{"compound": "4H-silicon carbide", "system": "V_C-N_C pair, hk configuration on the C sublattice, M = 0 μB (q = +3) and 1 μB (q = +2), metastable geometry in the +2 charge state", "method": "DFT-r2SCAN", "remark": "the pair isn't bound at some charges; such energies were too low in their lab check", "classical (Franck-Condon) emission energy for radiative electron capture at charge +3 [eV]": 1.37, "E_opt (vertical), electron photoionization to the conduction band from charge +2 [eV]": 2.46, "vertical emission energy for radiative capture of a hole by the defect in charge state +2 [eV]": 0.14, "vertical photoionization energy for hole emission from charge state +3 [eV]": 1.24}
{"compound": "corundum (alumina)", "system": "Sc_Al defect, μ_tot(q = 0) = 0 μB, μ_tot(q = -1) = 1 μB", "method": "DFT-HSE06", "trap level E_t − E_v (0/-1) [eV]": 7.65, "trap depth E_c − E_t (0/-1) [eV]": 0.46}
{"compound": "added carbon atom in amorphous Ti42C17N41", "system": "in one cell, at the most stable site, with nearby atoms C 1.32, Ti 2.12, Ti 2.13, Ti 2.14, Ti 2.29 Å away", "method": "DFT-r2SCAN", "remark": "a most stable site has a host atom moved to another place, and a lower one may have been missed; a learned potential made the glass", "lowest of the three normal-mode frequencies of carbon in a rigid host [cm⁻¹]": 390, "frequency of the second-lowest of the three carbon vibrational modes with the host held fixed [cm⁻¹]": 593, "C vibrational frequency (frozen host, highest of three modes) [cm⁻¹]": 1132}
{"compound": "bare, unpassivated (10-10) AlN", "system": "surface Al atom (bonded to 3 N, and to Cl of the adsorbate; 0.1 Å below the adsorbate-free surface's top heavy atom; one of 3 alike) beside reacted Si2Cl6 (split into Cl4Si2 (on Al and N) and 2 × Cl (on Al)), adsorbed at a surface density of 1.08 × 10¹⁴ per cm²", "method": "r²SCAN ΔSCF on r²SCAN+rVV10 geometries", "remark": "its lab check passed, but had no case like this; its calibration, in a metal, may not carry over; other products may be lower", "E_B(Al 2p3/2) (adsorbate-free surface E_vac = 0, calibrated to one experimental line) [eV]": 78.11}
{"compound": "molybdenum disilicide (MoSi2)", "space_group": "I4/mmm", "system": "freestanding (101) thin film (t = 1.19 nm), 12 atomic planes, both surfaces ending in Si 0.99 Å above the adjacent Mo plane as cut, ordered H overlayer adsorbed on the upper surface at a coverage of 7.4 atoms nm⁻²", "method": "RPBE on rescaled r²SCAN geometries", "remark": "not checked against measurements", "energy of adsorption per hydrogen atom from 1/2 H2, negative when bound, neglecting zero-point vibrations [eV]": -0.39}
{"compound": "amorphous In-Ga mixed oxide with a molar In-to-Ga ratio of 2:1", "system": "O atom (neighbours In at 2.09 Å (which has 6 O), In at 2.19 Å (6 O), In at 2.20 Å (6 O), In at 2.30 Å (5 O); 2.88 Å from the defect) at an O vacancy (charge +2; the missing O was bonded to 4 In; nearest metals In at 1.8 Å, In at 2.3 Å, In at 2.5 Å, In at 2.8 Å and Ga at 3.5 Å), smeared by 1 eV, energy axis anchored to the peak position measured for ZnO", "method": "r²SCAN with a full core hole", "remark": "such values missed their lab check; a learned potential made the glass; includes a lasting rearrangement of the glass", "O K-edge absorption onset at a cross section of 0.25 Mb [eV]": 531.56, "O K-edge XAS centroid (528–548 eV) [eV]": 538.41, "location of the 1st of 3 maxima in the O K-edge absorption cross-section [eV]": 533.7, "hν at the 2nd of 3 O K-edge absorption maxima [eV]": 537.3, "O K-edge XANES peak position (peak 3 of 3) [eV]": 546.7}
{"compound": "O-adsorbed Ir(111) (θ = 15.7 O/nm², initially adsorbate-free surface)", "system": "0.76 nm² surface cell", "method": "RPBE//r²SCAN+rVV10", "remark": "a rebuilt layer, which a real surface needn't reach; r2SCAN+rVV10 missed its lab check on level shifts", "electron work function [eV]": 6.34, "modification-induced work function change, ΔΦ [eV]": 0.98}
{"compound": "missing oxygen atom near the interface of o-Hf0.5Zr0.5O2(100) on a-Al2O3", "system": "at a depth of 0.0 Å in amorphous Al2O3 from interface 1", "method": "HISS", "remark": "one site in one model; the glass itself may hold the carrier; the same calculation in HSE06 missed its lab check", "ε(0/-1) above the valence band of orthorhombic-phase Hf0.5Zr0.5O2 [eV]": 6.00}
{"compound": "amorphous Ga-Zn oxide (Ga:Zn = 1:1)", "system": "O atom (bonded to 1 Ga and 2 Zn at 1.82 to 1.93 Å), defect-free, quenched sample 5", "method": "LAK on r²SCAN geometries", "remark": "such values missed their lab check; a learned potential made the glass; the sign means little, as η is near 1", "¹⁷O NMR quadrupolar coupling parameter C_Q [MHz]": -3.64}
{"compound": "(101) surface of α-cristobalite SiO2 with 4.9 Q³ silanols/nm²", "system": "band of the torsion of OH bonded to Si (one mode per cell) at the reacting site before the step Hf-O-H* + SiMe3(NMe2) → Hf-O-SiMe3* + HNMe2 (earlier: HfCl4 binds at O-H and loses Cl as HCl, then H2O replaces the grafted group's Cl with OH, releasing HCl (three times)), cell area 1.6 nm²", "method": "DFT-PBEsol", "remark": "not checked against measurements", "IR intensity per cell with the field normal to the surface [km/mol]": 12}
{"compound": "dimolybdenum carbide (Mo2C)", "space_group": "Pbcn", "system": "Ir_C defect, element-rich limits at μ_i = μ_i(pure element) or where a vacancy formation energy reaches zero, other compounds neglected", "method": "optB86b-vdW on r²SCAN geometries", "remark": "not checked against measurements", "heat of solution of bulk iridium at the Mo-rich limit [eV]": 4.50, "heat of solution of bulk iridium at the C-rich limit [eV]": 5.06}
{"compound": "the gas-phase oxidative addition Ir(CH2CHCH2)(CO)2 + H2O → IrH(CH2CHCH2)(OH)(CO)2", "method": "ωB97X-D3(BJ)", "r(O···H) in the product (cleaved bond) [Å]": 2.56, "MBO(O···H) for the cleaved bond in the product": 0.02, "distance between the newly bonded Ir and O atoms in the product [Å]": 2.04, "Ir–O Mayer bond order in the product (new bond)": 0.71, "distance between the newly bonded Ir and H atoms in the product [Å]": 1.60, "Ir–H Mayer bond order in the product (new bond)": 0.83}
{"compound": "(001)-oriented polar orthorhombic Hf0.5Zr0.5O2 (space group Pca2_1) between short-circuited tantalum-terminated TaC(111) electrodes", "system": "8 cation planes thick, ordered alloy, rock-salt TaC strained to fit the film, abrupt single-domain model, polarization counted from cubic fluorite, polarized from bottom to top, with one O moved from the film's outermost layer into the electrode at the top interface, one per 79 Å², neutral cell, planes counted from the interface that the polarization points away from", "method": "r²SCAN+rVV10", "remark": "not checked against measurements; an electrode reconstructed; the defect may be spread over several sites", "average Bader charge of the cations in cation plane 1 [e]": 2.33, "average Bader charge of the cations in cation plane 2 [e]": 2.66, "average Bader charge of the cations in cation plane 3 [e]": 2.67, "average Bader charge of the cations in cation plane 4 [e]": 2.67, "average Bader charge of the cations in cation plane 5 [e]": 2.67, "average Bader charge of the cations in cation plane 6 [e]": 2.67}
{"compound": "amorphous mixed oxide of indium, gallium and zinc in the atomic proportions 5:1:6", "system": "Zn atom (bonded to 4 O at 1.86 to 1.98 Å), non-defective cell, melt-quench realization 5", "method": "LAK on r²SCAN geometries", "remark": "such values missed their lab check; a learned potential made the glass", "C_Q (e²qQ/h) of ⁶⁷Zn [MHz]": -13.6}
{"compound": "GaMe3 adsorbed on GaAs(110), with one OH on each top Ga and one H on each top As", "system": "coverage 0.74 per nm², intact", "method": "RPBE-D3//r²SCAN+rVV10", "remark": "not checked against measurements; the surface is metastable, as it has a lower form; at best metastable, as a reacted form is lower in r2SCAN+rVV10", "E_ad (negative values indicate attraction to the surface) [eV]": -0.85}
{"compound": "a-HfO2 functionalized with OH at 6.7 groups/nm²", "system": "S atom (in a molecule with no bond to the surface; bonded to 2 C) of intact adsorbed thiophene, adsorbed at a surface density of 0.84 × 10¹⁴ per cm²", "method": "r²SCAN on r²SCAN+rVV10 geometries", "remark": "one small patch, and a learned potential made the glass", "Bader charge on S in the ground state [e]": 0.21, "Bader charge on S in the core-hole state, including the charge of the hole [e]": 0.00, "Bader electrons gained by the adsorbate upon core-hole creation (overestimates the charge transfer)": 0.12}
{"compound": "disilicon dinitride oxide (Si2N2O)", "space_group": "Cmc2_1", "system": "V_O-C_N pair, global-minimum configuration found for each charge state", "method": "DD-r²SCAN", "remark": "not checked against measurements", "trap level E_t − E_v (+1/0) [eV]": 2.65, "rate of change with pressure of E_T − E_V for the (+1/0) level [meV/GPa]": -83, "pressure dependence of the (+1/0) level depth below E_C, d(E_C − E_T)/dP [meV/GPa]": 146}
{"compound": "(CH3)2NNH2* → N(CH3)2* + NH2* on molybdenum(110) with a preadsorbed acac layer of 2.3 acac per nm²", "system": "1.75 nm² cell, acac: acetylacetonate", "method": "harmonic transition-state theory on rev-vdW-DF2", "remark": "this method missed its lab check on clean surfaces' barriers; the layer has a lower arrangement that the search missed; may be too fast, as any rise to the separated fragments isn't counted", "log10 of the forward rate constant in s⁻¹ at 200 °C": 9.4, "log10 of the forward rate constant in s⁻¹ at 300 °C": 10.2, "log10 of the forward rate constant in s⁻¹ at 400 °C": 10.7}
{"compound": "divanadium nitride (V2N)", "space_group": "P-31m", "system": "V_N–C complex, the lowest of the inequivalent N sites, C coordinated by 6 V, vacancy formation included, C referenced to diamond, removed N to the pure element", "method": "PBEsol on rescaled r²SCAN geometries", "remark": "not checked against measurements", "energy of solution ΔE_sol (ZPE not included) [eV]": 1.60}
{"compound": "(OH + H)/Ge(100)-(2×1) (one pair per dimer, all OH on one side of the row)", "system": "N atom (in C6H18N3Ti; bonded to 2 C and Ti; accepting an H bond from O; one of 3 alike) of the adsorbed product of the step O-H* + Ti(NMe2)4 → O-Ti(NMe2)3* + HNMe2, adsorbed at a surface density of 0.78 × 10¹⁴ per cm²", "method": "HSE06 ΔSCF on r²SCAN+rVV10 geometries", "remark": "its lab check passed, but had no case like this; the product may have lower forms", "E_B(N 1s) (adsorbate-free surface E_vac = 0, calibrated to one experimental line) [eV]": 402.52}
{"compound": "Al(N(CH3)2)3Cl* → Al(N(CH3)2)2Cl* + N(CH3)2* on the Al-terminated NiAl(100) surface", "method": "optB88-vdW//rev-vdW-DF2", "remark": "the same calculation in rev-vdW-DF2 missed its lab check", "energy barrier for the surface reaction from the adsorbed initial state [eV]": 0.73}
{"compound": "reaction H2* → 2 H* on Si-terminated PtSi(011) (axes b < a < c) precovered with 11.4 F per nm²", "system": "surface cell area 1.58 nm²", "method": "rev-vdW-DF2", "remark": "this method missed its lab check on clean surfaces' barriers; the layer has a lower arrangement that the search missed; the surface itself rearranges; counts from the reactant's rearranged layer; the search may have missed a lower arrangement of the layer; may include a further rebuilding of the surface; the layer is metastable", "E_TS − E(gas-phase reactant) [eV]": 1.33}
{"compound": "InGaZnO4 in the amorphous state", "system": "Ga atom (bonded to 4 O; 3.54 Å from the defect) at interstitial H (charge +1; as a hydroxyl; nearest metals Ga at 2.6 Å, In at 2.7 Å, In at 2.7 Å, Ga at 3.0 Å and Zn at 3.4 Å)", "method": "HSE06 on r²SCAN geometries", "remark": "such values missed their lab check; a learned potential made the glass; includes a lasting rearrangement of the glass", "⁷¹Ga quadrupole coupling C_Q (eQV_zz/h) [MHz]": -9.4}
{"compound": "gas-phase ion-pair formation e⁻ + YCp2H → YCp2⁺ + H⁻ + e⁻", "method": "r²SCAN-D4//ωB97X-D3(BJ)", "remark": "not checked against measurements", "thermochemical onset at 0 K [eV]": 7.19}
{"compound": "H3PO4-aided aqueous hydrolysis of Si-O in Si(CH2OH)(OH)2-OSiH3, a cluster model of a low-κ film or a silane monolayer", "system": "explicit solvation by 3 further H2O, 1 mol dm⁻³ etchant, by an associative mechanism", "method": "PBE0-D3(BJ)/SMD//B3LYP-D4", "remark": "this method missed its lab check; the change with temperature is unreliable", "log10 of the Eyring rate constant per bond (s⁻¹) at 80 °C and 1 M etchant": 1.2, "log10 of the Eyring rate constant per bond (s⁻¹) at 160 °C and 1 M etchant": 1.2}
{"compound": "bare, unpassivated (100) TiN", "system": "O atom (in C4H10AlO; bonded to C and Al, and to Ti of the surface) of the adsorbed product of the step AlMe2(OiPr) → AlMe(OiPr)* + Me*, adsorbed at a surface density of 0.86 × 10¹⁴ per cm²", "method": "RPBE ΔSCF on r²SCAN+rVV10 geometries", "remark": "its lab check passed, but had no case like this; the program warned about the relaxation's electronic state; the product may have lower forms; the hole is probably overscreened in this small cell", "O 1s binding energy (referenced to the Fermi level, calibrated to one measured line) [eV]": 532.38}
{"compound": "amorphous In-Zn mixed oxide with a molar In-to-Zn ratio of 1:5", "system": "Zn atom (bonded to 4 O; to 5 O without the defect; 3.32 Å from the defect) at an O vacancy holding two H (charge 0; as two H on metals; the missing O was bonded to 2 In and 2 Zn; nearest metals Zn at 1.9 Å, In at 2.2 Å, In at 2.5 Å, Zn at 2.7 Å and Zn at 3.6 Å)", "method": "HSE06 on r²SCAN geometries", "remark": "such values missed their lab check; a learned potential made the glass", "C_Q (e²qQ/h) of ⁶⁷Zn [MHz]": 26.1}
{"compound": "rhodium (Rh)", "space_group": "Fm-3m", "system": "Ag randomly substituted for Rh, concentration of 12.0 per 100 host sites", "method": "LDA on PBEsol geometries", "electronic density of states at the Fermi energy, N(E_F) [states/(eV atom)]": 1.3}
{"compound": "amorphous mixed oxide of indium, gallium and zinc in the atomic proportions 1:4:1", "system": "O atom (bonded to 3 Ga at 1.82 to 2.03 Å), non-defective cell, melt-quench realization 3", "method": "LAK on r²SCAN geometries", "remark": "such values missed their lab check; a learned potential made the glass", "¹⁷O NMR quadrupolar coupling parameter C_Q [MHz]": 3.50}
{"compound": "atomic O on the (0001) facet of Ru precovered with 1.9 N,N′-dimethylacetamidinate ligands per square nanometre", "system": "1.59 nm² cell, Me-amd: N,N'-dimethylacetamidinate", "method": "rev-vdW-DF2", "remark": "this method missed its lab check on clean surfaces; the clean surface's cell may differ in width", "shift in adsorption energy vs. the clean surface (positive if weaker) [eV]": 0.01}
{"compound": "Hf0.25Zr0.75O2 with the monoclinic P21/c structure, Al acceptors on 6.25% of the cation sublattice, O-site vacancies (1.56%) providing charge compensation", "system": "stress-free, Zr23Hf7Al2O63 SQS supercell, one configuration", "method": "DFT-PBEsol", "remark": "not checked against measurements", "energy difference from the polar Pca2_1 phase, E − E(Pca2_1) [meV per formula unit]": -48.5}
{"compound": "HCl attack on an In(OH)2(H2O)-PH2 cluster representing InP with In–P bond rupture in aqueous medium", "system": "with 3 extra waters treated explicitly, 1 mol L⁻¹ preassembled etchant, metal first coordinates the incoming group", "method": "DLPNO-CCSD(T)/CBS//B3LYP-D4 plus ωB97M-V/SMD solvation", "remark": "this method missed its lab check; includes the metal's uptake of water; the metal may hold too few waters", "Gibbs free energy of the reactant complex relative to the separated reactants at 25 °C [kJ/mol]": -53.0, "G(TS1) − G(separated reactants) for In-Cl formation and In-O cleavage at 25 °C [kJ/mol]": -36.5}